DFT results

Compound, Space group, Case, Theory, Remark, Result
monoclinic HfO₂, "P2₁/c, monoclinic", "vacancy-N pair (V_{O}–N_{O}), charge 0, spin 1/2, on the O site with 4 Hf at a mean 2.20 Å and the O site with 3 Hf at a mean 2.08 Å, about C1 symmetry, nucleus: Hf with 5 O at 2.07 to 2.17 Å and 1 N at 2.12 Å, 4.1 Å from the atom with the most spin", r2SCAN on HSE06 geometries, -, spin density integrated over the atom's Voronoi cell 0.170 electrons
gaseous dichlorobis(cyclopentadienyl)titanium (TiCp2Cl2), -, "Ti atom (bonded to 2 Cl and 10 C), molecule in vacuo", RPBE ΔSCF on r2SCAN+rVV10 geometries, "its calibration, in a metal, may not carry over; less sure for a transition metal in a compound", "Ti 2p3/2 BE (vs. E_vac, one-point calibration to experiment) 462.19 eV"